First-principles data

When a La₁₂MgIn₃(114) slab [P4/mmm, #123] (top layer La₁₂MgIn₃, then La₁₂MgIn₃) is calculated with r²SCAN, the directionally averaged tensile surface stress is 0.5 N/m.
We ran r²SCAN+rVV10 on the (100) surface of zinc-blende InAs [F-43m] (ending in half a plane of In over As) and found that its directionally averaged tensile surface stress is 0.4 N/m.
We ran r²SCAN on a NiAsSe(100) slab [P2₁3, #198] (top layer AsSe, then 2 Ni) and found that its directionally averaged tensile surface stress is 2.2 N/m.
When an YSc₂In₃Se₆(001) slab [C2/m, #12] (top layer half a layer of In, then 3 Se) is calculated with r²SCAN+rVV10, the directionally averaged tensile surface stress is 0.3 N/m.